At the DFT-PBE level, a neutral Ca vacancy in CaFCl (P63/mmc) (24-atom cell) shows a mean outward displacement of first-shell atoms from the defect site of 0.348 Å and a maximum displacement of a host atom from its unrelaxed position of 0.348 Å.

According to PBE+D3(BJ), a neutral missing oxygen atom (v_{O}) (site 1 of 4) in monoclinic Sn3MgO4 (P2_1/m, monoclinic) (32-atom cell) has a mean outward displacement of first-shell atoms from the defect site of -0.055 Å and a maximum displacement of a host atom from its unrelaxed position of 0.177 Å.